{"compound": "Mg6TiO8", "space_group": "No. 225", "system": "+1.5% axial strain along [001] at fixed cross-section", "method": "DFT-LDA", "lowest optical phonon at the zone centre (negative if imaginary) [cm⁻¹]": 187.4}
{"compound": "YNi", "space_group": "No. 63", "method": "MACE-MPA-0 (machine-learned potential)", "lowest optical phonon at the zone centre (negative if imaginary) [cm⁻¹]": 123.7}
{"compound": "AlTlBi2", "space_group": "No. 122", "method": "r2SCAN meta-GGA", "lowest optical phonon at the zone centre (negative if imaginary) [cm⁻¹]": 16.57}
{"compound": "AcGaF6", "space_group": "No. 166", "system": "under 16 GPa pressure", "method": "DFT (PBEsol)", "lowest optical phonon at the zone centre (negative if imaginary) [cm⁻¹]": -124.6}
{"compound": "h-BN", "space_group": "P63/mmc", "system": "+3.6% shear strain between [11-20] and [0001]", "method": "GFN1-xTB (tight binding)", "lowest optical phonon at the zone centre (negative if imaginary) [cm⁻¹]": 10.55}
{"compound": "SnSiGe2", "space_group": "P3m1", "system": "+4.5% uniaxial strain along [1-100]", "method": "PET-OMat-S (machine-learned potential)", "lowest optical phonon at the zone centre (negative if imaginary) [cm⁻¹]": 31.79}
{"compound": "PbSc2SnO6", "space_group": "No. 146", "method": "r2SCAN meta-GGA", "lowest optical phonon at the zone centre (negative if imaginary) [cm⁻¹]": 83.06}
{"compound": "TaNi2", "space_group": "No. 65", "system": "fixed TaRh2 cell", "method": "HSE06 hybrid DFT", "lowest optical phonon at the zone centre (negative if imaginary) [cm⁻¹]": -105.2}
{"compound": "SnGe5Se5Te", "space_group": "No. 156", "method": "DFT (PBEsol)", "lowest optical phonon at the zone centre (negative if imaginary) [cm⁻¹]": 36.55}
{"compound": "NaFeO6Cl", "space_group": "No. 149", "method": "HSE06 hybrid DFT", "lowest optical phonon at the zone centre (negative if imaginary) [cm⁻¹]": 147.3}
{"compound": "tungsten trioxide", "space_group": "No. 113", "system": "-1.5% equibiaxial strain in (100)", "method": "DFT (PBEsol)", "lowest optical phonon at the zone centre (negative if imaginary) [cm⁻¹]": 55.51}
{"compound": "Ca4ZnO5", "space_group": "No. 79", "system": "+1.8% shear, axes [001] and [110]", "method": "rigid-ion Morse (force field)", "lowest optical phonon at the zone centre (negative if imaginary) [cm⁻¹]": 107.9}